First-principles data

At the LDA+SOC level, ZrAuZnSn in Pmmm shows a density of states within about 0.2 eV of the Fermi energy of 0.363 states/eV per atom and an average Fermi velocity of 6.040 10⁵ m/s.